Calculated properties

crystal & symmetry & system & method & calculated band gap [eV] \\
\hline
Zn5HgS2Te4 & P3m1 & - & HISS & 0.9 \\
K$_2$Cd$_2$STe$_2$ & C2/m, #12 & - & TASK & 2.7 \\
NaHS & I4/m & +2.4% biaxial strain in the (001) plane, other dimensions held & PBE0 & 4.6 \\
LiBeAs & P4/nmm, #129 & -1.5% biaxial strain in the (100) plane & HSE06@PBE & 1.5 \\